| crystal | method | separation work [J/m^2] | d_min (film–substrate) [Å] | interface dipole (ID) [eV] |
|---|---|---|---|---|
| Fm-3m CaO(100) on Cmce Bi2TeO6(010) | r2SCAN+rVV10 | 1.23 | 2.24 | -3.01 |
| InSb (110) covered by hexagonal BN (0001) | r2SCAN+rVV10 | 0.218 | 3.59 | -0.176 |
| ZnP₂ (001) covered by ZnTe (110) | r2SCAN+rVV10 | 0.269 | 2.42 | 0.115 |
| Ca₂SiO₄ (100) covered by cubic CdSe (110) | r2SCAN+rVV10 | 0.625 | 2.35 | 2.49 |